{"compound": "low-density amorphous InGaZnO4 (5.53 g/cm³)", "system": "O atom (neighbours Ga at 1.83 Å (which has 4 O), Zn at 1.91 Å (4 O), Zn at 1.97 Å (4 O); 2.53 Å from the defect) at an O vacancy (charge 0; the missing O was bonded to 2 In and 2 Zn; nearest metals In at 1.6 Å, In at 1.9 Å, Zn at 2.4 Å, Zn at 3.1 Å and Ga at 3.6 Å)", "method": "r2SCAN meta-GGA", "remark": "such values missed their lab check; a learned potential made the glass", "NQCC C_Q for ¹⁷O [MHz]": 4.70, "ηQ": 0.22}